With LDA on r2SCAN+rVV10 geometries, we obtain for a vacant O site at the (100)-oriented 180° domain wall in tetragonal-phase PbTiO3 (film lattice parameters a and b pinned to SrTiO3, defect charge +2, on site (0.5, 0, 0.5) of the non-polar prototype cell, one defect in every 65 Å² of wall plane) (remark: not checked against measurements; uncorrected for its images' field, which can attract the wall) a domain-wall binding energy of the defect (positive = bound) of 0.227 eV and a magnitude of the defect energy difference between the two domains of 0.003 eV.

Calculations on Li-site Mg in trigonal LiNbO3 (μ_i = μ_i(pure element) for every species) with r2SCAN with HSE06 band edges (remark: not checked against measurements) yield a formation energy (E_F = E_g/2) of -2.11 eV and an equilibrium charge state for a mid-gap Fermi level of 1 e.